Simulation summary

With DFT (PBEsol), we obtain for filled skutterudite KCo4Sb12 a ΔE_f of -0.3 eV/atom.
Calculations on SbAsSe3 [P21/c] with r2SCANh yield a calculated smallest direct gap of 2.35 eV, a calculated E_g (with SOC) of 2.19 eV, a volumetric mass density of 4.80 g/cc and a decomposition energy (negative if stable) of 8 meV/atom.
With HSE06+D3, we obtain for rhombohedral Bi10Te3 [R-3m] (remark: without scattering by electrons; metallic, and in good metals electrons carry most of the heat; the lattice part leaves out scattering by electrons, so may be too high) an a-axis lattice thermal conductivity at 300 K (BTE, HSE06) of 2.50 W/m·K, a b-axis lattice thermal conductivity at 300 K (HSE06, phonon BTE) of 2.50 W/m·K, a c-axis κ_l at T = 300 K obtained by solving the BTE at the HSE06 level of 1.83 W/m·K, a κ_L along the highest-κ_L direction (BTE, HSE06, 300 K) of 2.50 W/m·K and a mean lattice contribution to the thermal conductivity at 300 K with all elements monoisotopic (Boltzmann equation, HSE06) of 2.28 W/m·K.
With r2SCAN, with independent particles, we obtain for monoclinic NdRh3H6 [Cm] an extinction coefficient κ of the film at a wavelength of 365 nm of 1.31 and a film RI at 365 nm of 2.61.
Calculations on the (114) surface of D023 HfAl3 [I4/mmm] with DFT (r2SCAN) yield a specific surface energy of 1.5 J/m2.
With r2SCAN+U, we obtain for orthorhombic TlFeF3 [Cmmm] a calculated smallest direct gap of 2.54 eV.
With DFT (r2SCAN), we obtain for orthorhombic Ca2Pd2Cu [Immm] a ΔE_f of -0.6 eV/atom.
Calculations on the (100) surface of cubic MgRh2S4 [Fd-3m] with DFT (r2SCAN) yield a specific surface energy of 1.0 J/m2.
Calculations on tetragonal Tl2CoF5 [P4/mmm] with DFT (r2SCAN) yield a calculated VBM–CBM gap of 0.5 eV.
With DFT (r2SCAN), we obtain for orthorhombic Nb5Rh [Cmmm] a K_0 of 196 GPa.
Calculations on orthorhombic HfZr3N [Pmn21] with DFT (r2SCAN) yield a total magnetic moment per atom of 0.0 μ_B/atom.
Calculations on triclinic CaSnGeO5 [P-1] with evGW0 yield a calculated VBM–CBM gap of 5.6 eV.
Calculations on PtS2 [R-3m] with r2SCAN+D4 yield a shear modulus G of 25 GPa and an E of 65 GPa.
With Boltzmann equation in the hybrid HSE06, we obtain for CaRh2O4 [Pnma] a proportion of lattice thermal conductivity due to interband phonon tunnelling at 300 K (Boltzmann transport, HSE06) of 2.01 %, a lattice thermal conductivity anisotropy ratio κ_max/κ_min at 300 K (BTE, HSE06) of 3.92, a lowest directional lattice thermal conductivity at 300 K from the Boltzmann transport equation with HSE06 of 10.35 W/m·K, an average phonon linewidth-to-frequency ratio at 300 K from the Boltzmann transport equation with HSE06 of 0.76 % and an orientation-averaged phonon thermal conductivity at 300 K calculated with the HSE06 hybrid functional of 21.6 W/m·K.
With DFT (r2SCAN), we obtain for cubic KHg12 [Im-3] a ΔE_f of -0.1 eV/atom.
Calculations on orthorhombic Li2Sr3Bi3 [Cmcm] with r2SCAN+rVV10 yield an atomic volume of 31 Å³ per atom.